Simulation summary

When Cs4SrSn3Se9 [R3] is calculated with r2SCAN and r2SCAN+rVV10, the n (E ⊥ c) is 2.216 and the refractive index for light polarized along the c axis is 2.216.
We ran r2SCAN meta-GGA on monoclinic Ge2OF4 [Cc] and found that its RI for light linearly polarised in the direction θ = 31° (from z), φ = 0° (from x) is 1.525, its RI for light linearly polarised in the direction θ = 59° (from z), φ = 180° (from x) is 1.551 and its index of refraction for b-polarized light is 1.568.
We ran r2SCAN and r2SCAN+rVV10 on hexagonal molybdenum(IV) sulfide [P-6m2] and found that its n (E ⊥ c) is 3.652 and its refractive index for light polarized along the c axis is 2.018. In experiments on MoS2 (2H, P63/mmc), the refractive index is 4.52 (single crystal, in the basal plane, 77 K, long-wavelength limit, n-type). In experiments on MoS2 (molybdenite, P63/mmc), the refractive index is 4.7 (at 589.3 nm).
When monoclinic YLuO3 [C2] is calculated with r2SCAN meta-GGA, the index of refraction for b-polarized light is 1.950, the RI for light linearly polarised in the direction θ = 47° (from z), φ = 180° (from x) is 1.951 and the RI for light linearly polarised in the direction θ = 43° (from z), φ = 0° (from x) is 1.953.